Simulation summary

Si (elemental silicon), pair made of carbon on a lattice site and antimony on a lattice site, charge 0, spin 1/2, about C3v symmetry, nucleus: Si with 4 Si at 2.35 to 2.37 Å, 5.63 Å from the atom with the most spin, mean of 3 alike by HSE06 -> net spin on the atom (in its Voronoi cell) 0.010 electrons, net s spin on the atom (in its PAW sphere) 0.002 electrons, net p spin on the atom (in its PAW sphere) 0.003 electrons